Computed values

Crystal & Symmetry & Theory & ΔHf [eV/atom] & experiment \\
\hline
tetragonal Cu2 Ge2 Np1 & #139 & DFT (PBEsol) & -0.13 & - \\
monoclinic Co1 I2 O6 & #4 & DFT (r2SCAN) & -0.58 & Co1 I2 O6 (phase not stated): formation enthalpy -520.2 kJ/mol (298.15 K) \\